reaction C6H6* → cyclo[CCHCHCHCHCH]* + H* on Al-terminated Al3Ti(110)
functional: rev-vdW-DF2
C-H bond length in the transition state (breaking bond): 1.62 Å
magnitude of the imaginary frequency at the transition state in the rigid-slab approximation: 863 cm^-1
Bader charge on the adsorbate in the transition state (net): -1.54 e
change in forward activation energy on including zero-point energy: -0.25 eV

the reaction CH3CH* → CH3C* + H* on Si-terminated TaSi2(10-12)
functional: rev-vdW-DF2
C-H bond length in the transition state (breaking bond): 1.58 Å
magnitude of the imaginary frequency at the transition state in the rigid-slab approximation: 1016 cm^-1
Bader charge on the adsorbate in the transition state (net): -1.63 e
change in forward activation energy on including zero-point energy: -0.14 eV

step in which adsorbed Rh(CH<sub>2</sub>CHCH<sub>2</sub>)<sub>2</sub> and adsorbed O react to give adsorbed Rh(CH<sub>2</sub>CHCH<sub>2</sub>)(CH<sub>2</sub>CHCH) and adsorbed OH on Rh(211)
functional: rev-vdW-DF2
C-H bond length in the transition state (breaking bond): 1.51 Å
d(H–O) at the transition state for the incipient bond: 1.34 Å
magnitude of the imaginary frequency at the transition state in the rigid-slab approximation: 1660 cm^-1
Bader charge on the adsorbate in the transition state (net): -0.81 e
change in forward activation energy on including zero-point energy: -0.17 eV

the reaction CH3NCH2* → CH3NCH* + H* on Mo(110)
functional: rev-vdW-DF2
C-H bond length in the transition state (breaking bond): 1.55 Å
magnitude of the imaginary frequency at the transition state in the rigid-slab approximation: 875 cm^-1
Bader charge on the adsorbate in the transition state (net): -1.02 e
change in forward activation energy on including zero-point energy: -0.12 eV